{"compound": "Si(100)-(2×1):H,OH with one of each on every dimer and all OH along the same edge of the row", "system": "Si atom (in C3H9Si; bonded to 3 C, and to O of the surface) of the adsorbed product of the step O-H* + SiMe3(NMe2) → O-SiMe3* + HNMe2, at a coverage of 0.85/nm²", "method": "r2SCAN ΔSCF on r2SCAN+rVV10 geometries", "remark": "its lab check passed, but had no case like this; the product may have lower forms", "binding energy Eb of the silicon 2p3/2 level with respect to the vacuum level of the surface without adsorbates (calibrated to one measured line) [eV]": 105.36, "Si 2p3/2 binding energy shift relative to the substrate peak [eV]": 1.79, "initial-state component of the Si 2p3/2 binding energy shift with respect to the substrate line [eV]": -0.11, "Si 2p3/2 final-state shift vs. the substrate line [eV]": 1.90}